Computed values

We ran GGA-PBEsol on a single Mo adatom on Ru(0001) with Pb in a quarter of its top layer (remark: the adatom is metastable, as it's lower once it enters or rearranges the surface; the added element's arrangement is assumed) and found that its closest Ru separation at the energetically most favourable adsorption site is 2.33 Å, its adatom height at the lowest-energy site, relative to the outermost atom of the clean surface is 0.73 Å, its Bader charge at the lowest-energy site is 0.37 e and its Hirshfeld spin moment (absolute value) of the adsorbed atom at its global-minimum adsorption site is 0.00 μ_B.